DFT results

DD-RSH-CAM run on Cu₂HfSe₃ (#12), iron incorporated on the hafnium sublattice finished: (-/2-) level relative to the valence band maximum = 0.96 eV, (-/2-) level's depth below the conduction band minimum = 0.50 eV
r²SCAN run on LaAuGe₂ (#63) finished: EFG V_zz (Au) = -4.13 ×10²¹ V/m², quadrupole asymmetry parameter for gold = 0.65
HSE06 run on Hf₂RuPdBi₂ (#122), bismuth vacancy (remark: further charges may be stable) finished: (+/0) level relative to the valence band maximum = 0.45 eV, (+/0) level's depth below the conduction band minimum = 0.10 eV
r²SCAN run on Cm (Fm-3m) finished: energy of the lowest-lying plasmon = 12.06 eV
r2SCAN + SOC run on FeGe2 (I4/mcm) finished: MCA constant = -0.27 MJ/m³, magnetocrystalline energy = -0.071 meV per magnetic atom
r2SCAN+rVV10 run on C₁₆H₁₂N₄O₂S (#2) finished: ⟨q_Bader⟩(C) = 0.16 e, ⟨q_Bader⟩(H) = 0.04 e
r²SCAN run on Sc₄Pt₂Ag (#166) finished: EFG V_zz (Pt) = 3.67 ×10²¹ V/m², quadrupole asymmetry parameter for platinum = 0.00, EFG V_zz (Ag) = 0.10 ×10²¹ V/m²
r²SCAN run on SrLaMnRuO₆ (#7) finished: Curie temperature T_C = 236 K, mean-field transition temperature T_MF = 381 K, magnon bandwidth = 89 meV, spin-wave stiffness = 357 meV Å², exchange stiffness constant = 2.3 pJ/m
r²SCAN run on gamma-barium metaphosphate, at 600 K finished: 100 × τ_4ph⁻¹/τ_total⁻¹ for heat-carrying modes = 17, coherence contribution to lattice thermal conductivity in percent = 41
r²SCAN run on Sc₄AuC₂ (#63) finished: EFG V_zz (Au) = -9.02 ×10²¹ V/m², quadrupole asymmetry parameter for gold = 0.83, unsigned quadrupole coupling constant (QCC) of Au = 119 MHz, Au NQR frequency ν_NQR (highest line) = 66.2 MHz
HSE06 + SOC run on Ba2Sc2O5 (P4/mmm), holes finished: S (600 K, doping 1e+18 cm⁻³) = 698 μV/K, S (600 K, doping 1e+19 cm⁻³) = 500 μV/K, S (600 K, doping 1e+20 cm⁻³) = 305 μV/K, S (600 K, doping 1e+21 cm⁻³) = 141 μV/K
r2SCAN + SOC run on Mn3Zn7 (C2/m) finished: MCA constant = 0.080 MJ/m³, magnetocrystalline energy = 0.023 meV per magnetic atom, μ₀H_a = 0.23 T, magnetic hardness parameter κ = 0.36, BH_max limit = 119 kJ/m³
r²SCAN run on Ba₂Pt (#136) finished: EFG V_zz (Pt) = 6.08 ×10²¹ V/m², quadrupole asymmetry parameter for platinum = 0.78
r²SCAN run on RhPd₂AuIn₄ (#166), gold-197 Mössbauer spectra finished: Au quadrupole splitting = 0.47 mm/s, EFG V_zz (Au) = 4.48 ×10²¹ V/m², quadrupole asymmetry parameter for gold = 0.00
r²SCAN run on MgZnGeO₄ (#91) finished: m_pol (holes) = 4.7 m0
r²SCAN run on Ca₂AuP (#11) finished: EFG V_zz (Au) = 31.9 ×10²¹ V/m², quadrupole asymmetry parameter for gold = 0.44, unsigned quadrupole coupling constant (QCC) of Au = 422 MHz, Au NQR frequency ν_NQR (highest line) = 218 MHz